Simulation summary

According to DFT (PBEsol), tetragonal ZrZn5Ga (#123) has a volume per atom of 16.7 Å³/atom. According to r2SCAN+D3(BJ), triclinic As2TeSeCl2 (#2) has an electron band mass of 0.55 m_e. According to hybrid DFT (HSE06), tetragonal Mo2IrNi (#123) has an electronic DOS in a window of about ±0.2 eV centered on the Fermi energy of 0.445 states/eV per atom and an average band velocity magnitude at EF of 6.128 10⁵ m/s. According to DFT (r2SCAN), rhombohedral AuAlSe2 (#166) has an electron band mass of 0.17 m_e.